Calculated properties

PBEsol run on B82-Zr2Al (P63/mmc), (11-20) surface, 4.9 Å film finished: average nearest-neighbor distance = 2.869 Å, extent of the slab's atomic coordinates along the surface normal = 2.667 Å, minimum interatomic distance = 2.840 Å